Calculated properties

We ran ωB97M(2)//PBE0-D3(BJ) on the gas-phase reaction CH2CHCHCH2 → CH2CCCH2 + H2 (remark: the same calculation in ωB97M-V missed its lab check on main-group barriers) and found that its ΔH‡_298 (single step) is 492.5 kJ mol⁻¹. We ran PBE0-D3(BJ) on the gas-phase reaction TiCp(OMe)3 + NH3 → TiCp(NH2)(OMe)2 + MeOH (remark: not checked against measurements; the barrier from the reactants' complex may be much higher) and found that its Δ‡H (one step, 298 K, from separated reactants) is 62.3 kJ mol⁻¹ and its entropy of the transition state relative to the separated reactants at 298 K and 1 bar, single step is -176 J/(mol K). When the reaction of Ga(CH3)3 with N2H4 to form Ga(NH2NH)(CH3)2 and CH4 in the gas phase is calculated with PBE0-D3(BJ)//ωB97X-D3(BJ) (remark: the same calculation in ωB97M-V missed its lab check on activation energies), the ΔH‡ (298 K, singlet path, vs. separated reactants) is 51.2 kJ mol⁻¹. When the gas-phase reaction Si3H8 → Si2H6 + SiH2 is calculated with r2SCAN+rVV10//ωB97M-V (remark: the same calculation in ωB97M-V missed its lab check on main-group barriers; the saddle lies below the separated products), the ΔH‡_298 (single step) is 163.9 kJ mol⁻¹. We ran PW6B95-D3(BJ)//ωB97X-D3(BJ) on the gas-phase oxidative addition WCp2 + H2 → WH2Cp2 (remark: the same calculation in ωB97M-V missed its lab check on activation energies; spin-contaminated; strong spin-orbit coupling is left out) and found that its ΔH‡ (298 K, singlet path, vs. separated reactants) is 34.2 kJ mol⁻¹. When the gas-phase oxidative addition CoCp(CO) + CH3CH2I → Co(C2H5)CpI(CO) is calculated with r2SCAN-D4//ωB97X-D3(BJ) (remark: the same calculation in ωB97M-V missed its lab check on activation energies; backside and radical paths weren't searched), the H(TS) − H(separated reactants) at 298 K on the triplet (S = 1) surface is 23.6 kJ mol⁻¹. We ran PBE0-D3(BJ) on the gas-phase reaction Rh(allyl)(C2H4)2 + NH3 → Rh(NH2)(C2H4)2 + propene (remark: not checked against measurements; the saddle lies below the separated products; the barrier from the reactants' complex may be much higher) and found that its Δ‡H (one step, 298 K, from separated reactants) is 75.4 kJ mol⁻¹ and its entropy of the transition state relative to the separated reactants at 298 K and 1 bar, single step is -157 J/(mol K). We ran ωB97M-V//PBE0-D3(BJ) on the gas-phase reaction Si(nPr)Cl3 + NH3 → Si(nPr)Cl2(NH2) + HCl (remark: not checked against measurements; the barrier from the reactants' complex may be much higher) and found that its Δ‡H (one step, 298 K, from separated reactants) is 51.8 kJ mol⁻¹, its one-step Gibbs free energy barrier at 298 K and 1 bar relative to the separated reactants is 98 kJ mol⁻¹, its one-step Gibbs free energy barrier at 500 K and 1 bar relative to the separated reactants is 131 kJ mol⁻¹ and its one-step Gibbs free energy barrier at 700 K and 1 bar relative to the separated reactants is 163 kJ mol⁻¹. We ran CCSD(T)//PBE0-D3(BJ) on the gas-phase reaction MoHBr4 → MoBr3 + HBr (remark: not checked against measurements; the program warned about an electronic state; the products need a change of spin) and found that its ΔH^‡(298 K), single step is 115.9 kJ mol⁻¹. We ran rev-vdW-DF2//ωB97M-V on the gas-phase reaction AlH2F → AlF + H2 (remark: the same calculation in ωB97M-V missed its lab check on main-group barriers) and found that its ΔH‡_298 (single step) is 306.3 kJ mol⁻¹. When the gas-phase reaction Si(CH3)3(OCH3) + Si(NH2)(OSiH3)3 → Si(CH3)3(NHSi(OSiH3)3) + CH3OH (second reactant: a molecular model of an amino group on oxide; surface modeled: silicon oxynitride) is calculated with r2SCAN-D4//ωB97X-D3(BJ) (remark: not checked against measurements), the ΔH‡ (298 K, singlet path, vs. separated reactants) is 133.5 kJ mol⁻¹. When the gas-phase oxidative addition Ir(C2H4)Cp + NH3 → IrH(C2H4)(NH2)Cp is calculated with CCSD(T)//ωB97X-D3(BJ) (remark: the same calculation in ωB97M-V missed its lab check on activation energies; its basis overbinds saddles with such heavy atoms, so the barrier is probably too low), the ΔH‡ (298 K, singlet path, vs. separated reactants) is -13.2 kJ mol⁻¹. When the gas-phase reaction Se(OiPr)2 → SeH(OiPr) + Me2CO is calculated with CCSD(T)//PBE0-D3(BJ) (remark: not checked against measurements), the ΔH^‡(298 K), single step is 227.7 kJ mol⁻¹. We ran PBE0-D3(BJ) on the gas-phase reaction TaCl5 + H2O → TaCl4(OH) + HCl (remark: not checked against measurements; the barrier from the reactants' complex may be much higher) and found that its Δ‡H (one step, 298 K, from separated reactants) is 5.3 kJ mol⁻¹ and its entropy of the transition state relative to the separated reactants at 298 K and 1 bar, single step is -140 J/(mol K). We ran ωB97M-V on the gas-phase reaction BiH2(vinyl) → BiH3 + C2H2 (remark: not checked against measurements; a lower saddle may have been missed) and found that its ΔH^‡(298 K), single step is 288.7 kJ mol⁻¹, its ΔG^‡ for one step at 298 K, 1 bar is 287 kJ mol⁻¹, its ΔG^‡ for one step at 500 K, 1 bar is 284 kJ mol⁻¹, its ΔG^‡ for one step at 700 K, 1 bar is 281 kJ mol⁻¹ and its single-step entropy of the transition state relative to the reactants at 298 K and 1 bar is 7 J/(mol K). When the gas-phase ligand exchange SiH(N(CH3)2)3 + AlH3 → SiH2(N(CH3)2)2 + AlH2(N(CH3)2) is calculated with PW6B95-D3(BJ)//ωB97X-D3(BJ) (remark: not checked against measurements; the saddle lies below the separated products), the ΔH‡ (298 K, singlet path, vs. separated reactants) is -71.4 kJ mol⁻¹.